Computed values

At the r2SCAN+U level, LiUSiO5 (space group No. 15) shows a U-projected spin moment magnitude from a calculation with spin-orbit coupling of 0.84 μB.
According to r²SCAN, VWAs4 (space group No. 8) has a V-projected spin moment magnitude from a calculation with spin-orbit coupling of 0.68 μB and a total spin magnetization with SOC of 0.74 μB per formula unit.
At the r²SCAN level, VWNi6 (space group No. 25) shows a V-projected spin moment magnitude from a calculation with spin-orbit coupling of 0.29 μB.
According to r2SCAN+U, Ra2Cu3O4Cl2 (space group No. 139) has a Cu-projected spin moment magnitude from a calculation with spin-orbit coupling of 0.62 μB and a total spin magnetization with SOC of 1.00 μB per formula unit.
At the r2SCAN+rVV10 level, KAg2OsCl8 (space group No. 2) shows an Os-projected spin moment magnitude from a calculation with spin-orbit coupling of 1.35 μB.
At the r2SCAN+rVV10 level, Rb3Ce2PaTe6 (space group No. 12) shows a Ce-projected spin moment magnitude from a calculation with spin-orbit coupling of 1.15 μB, a Pa-projected spin moment magnitude from a calculation with spin-orbit coupling of 1.31 μB and a total spin magnetization with SOC of 3.88 μB per formula unit.
At the r²SCAN level, Eu2Tl3In (space group No. 156) shows a Eu-projected spin moment magnitude from a calculation with spin-orbit coupling of 6.90 μB.
At the r²SCAN level, Np2PH2Se (space group No. 164) shows a Np-projected spin moment magnitude from a calculation with spin-orbit coupling of 2.86 μB, a P-projected spin moment magnitude from a calculation with spin-orbit coupling of 0.15 μB and a total spin magnetization with SOC of 6.72 μB per formula unit.
At the r²SCAN level, Fe2Ir4GaAl (space group No. 123) shows a Fe-projected spin moment magnitude from a calculation with spin-orbit coupling of 3.39 μB, an Ir-projected spin moment magnitude from a calculation with spin-orbit coupling of 0.56 μB and a total spin magnetization with SOC of 9.00 μB per formula unit.
According to r²SCAN, V2WAl (space group P4/mmm) has a V-projected spin moment magnitude from a calculation with spin-orbit coupling of 1.07 μB.
At the r²SCAN level, ZrFeCoSn (space group No. 216) shows a Fe-projected spin moment magnitude from a calculation with spin-orbit coupling of 1.89 μB and a Co-projected spin moment magnitude from a calculation with spin-orbit coupling of 1.38 μB.
At the r²SCAN level, AmZr7O16 (space group P1) shows an Am-projected spin moment magnitude from a calculation with spin-orbit coupling of 4.33 μB and a total spin magnetization with SOC of 4.84 μB per formula unit.
According to r²SCAN, Na3PtO4 (space group No. 13) has a Pt-projected spin moment magnitude from a calculation with spin-orbit coupling of 0.22 μB and an O-projected spin moment magnitude from a calculation with spin-orbit coupling of 0.10 μB.
According to r²SCAN, Na2LaPuO6 (space group No. 14) has a Pu-projected spin moment magnitude from a calculation with spin-orbit coupling of 1.08 μB.
According to r²SCAN, PaPuMoO6 (space group No. 163) has a Pu-projected spin moment magnitude from a calculation with spin-orbit coupling of 3.81 μB, a Mo-projected spin moment magnitude from a calculation with spin-orbit coupling of 1.35 μB and a total spin magnetization with SOC of 6.83 μB per formula unit.
At the r2SCAN+rVV10 level, UOAt (space group No. 129) shows a U-projected spin moment magnitude from a calculation with spin-orbit coupling of 2.24 μB and a total spin magnetization with SOC of 2.89 μB per formula unit.
At the r2SCAN+U+rVV10 level, TlMnNpCl6 (space group No. 163) shows a Mn-projected spin moment magnitude from a calculation with spin-orbit coupling of 4.49 μB, a Np-projected spin moment magnitude from a calculation with spin-orbit coupling of 3.55 μB and a total spin magnetization with SOC of 1.11 μB per formula unit.
At the r²SCAN level, MgPtTaO6 (space group P42nm) shows a Pt-projected spin moment magnitude from a calculation with spin-orbit coupling of 0.20 μB and a total spin magnetization with SOC of 0.68 μB per formula unit.
At the r²SCAN level, RbKNpO4 (space group I4mm) shows a Np-projected spin moment magnitude from a calculation with spin-orbit coupling of 0.88 μB.
At the r²SCAN level, TaNi2B2 (space group No. 139) shows a Ni-projected spin moment magnitude from a calculation with spin-orbit coupling of 0.16 μB.
At the r2SCAN+U level, Ba2Ta3WO12 (space group No. 166) shows a W-projected spin moment magnitude from a calculation with spin-orbit coupling of 0.43 μB.
At the r2SCAN+U+rVV10 level, Cs3TlMn2Br9 (space group No. 164) shows a Tl-projected spin moment magnitude from a calculation with spin-orbit coupling of 0.16 μB and a Mn-projected spin moment magnitude from a calculation with spin-orbit coupling of 4.45 μB.
At the r²SCAN level, Ba2AmRuO6 (space group No. 225) shows an Am-projected spin moment magnitude from a calculation with spin-orbit coupling of 4.59 μB, a Ru-projected spin moment magnitude from a calculation with spin-orbit coupling of 1.26 μB and a total spin magnetization with SOC of 2.85 μB per formula unit.
At the r²SCAN level, Fe5Pt (space group No. 65) shows a Pt-projected spin moment magnitude from a calculation with spin-orbit coupling of 0.61 μB and a total spin magnetization with SOC of 14.83 μB per formula unit.